With HSE06, we obtain for trigonal AlGaSTe [P3m1, trigonal] a theoretical least direct gap of 1.61 eV, a theoretical band gap with spin-orbit coupling of 1.29 eV and a theoretical least direct gap with spin-orbit coupling of 1.29 eV.